crystal & symmetry & theory & remark & energy of formation [eV per atom] & lab value \\
\hline
BaAg₂Sn₃ & P6/mmm & PBEsol+SOC & doubtful: it includes the strain energy of another functional's geometry & -0.33 & - \\
Lu4Se5S & P-1 & DFT (PBEsol) & - & -1.82 & - \\
BaSn₃Te₄ & Cmmm & DFT (PBEsol) & - & -0.61 & - \\
WTaAl₂ & Cmmm & DFT-LDA & - & -0.06 & - \\
Na₂CaZnF₆ & Fm3̄m & HSE06 hybrid DFT & - & -2.98 & - \\
Sc₂AlGaN₄ & C2/m & SCAN & doubtful: it includes the strain energy of another functional's geometry & -1.45 & - \\
SrRhGe₂Si & I4mm & DFT (PBEsol) & - & -0.63 & - \\
Mg₄OTe₃ & R3m & DFT (PBEsol) & - & -0.97 & - \\
WV2C2 & R-3m & TPSS & - & -0.30 & - \\
Ca₃Zn₃S₄Te₂ & P3m1 & TPSS & doubtful: it includes the strain energy of another functional's geometry & -1.02 & - \\
CaPdCuGa2 & I-4m2 & r2SCAN meta-GGA & - & -0.53 & - \\
YScCuNi & F-43m & r2SCAN meta-GGA & - & -0.30 & - \\
NbAuAl & P6̄m2 & DFT-LDA & - & -0.30 & - \\
Ni₂AlSi & Fm3̄m & r2SCAN meta-GGA & - & -0.54 & - \\
Zn₃BeN₂O & P4/mmm & HSE06 hybrid DFT & doubtful: it includes the strain energy of another functional's geometry & -0.41 & - \\
PtGaSi & P4/nmm & MS2 & doubtful: it includes the strain energy of another functional's geometry & -0.45 & - \\
aluminum niobate & P2/c & BLYP & - & -3.15 & - \\
Ru5Ni & P-6m2 & r²SCAN+rVV10 & - & 0.06 & - \\
Y₂Ni₂Al & Immm & DFT (PBEsol) & - & -0.54 & - \\
indium arsenate & I4₁/a & MACE-MPA-0 (machine-learned potential) & - & -1.51 & InAsO4 (phase not stated): formation enthalpy -233.8 kcal/mol, or -1.69 eV/atom (298 K) \\
Mg₂PbSnS₄ & P2/m & DFT (PBEsol) & - & -0.94 & - \\
MgZrFe₄ & F4̄3m & SCAN & doubtful: it includes the strain energy of another functional's geometry & -0.10 & - \\
potassium tricyanomethanide & P1̄ & DFT-LDA & doubtful: it includes the strain energy of another functional's geometry & 0.10 & - \\
HfNiAl₅ & P4/mmm & DFT (PBEsol) & - & -0.43 & - \\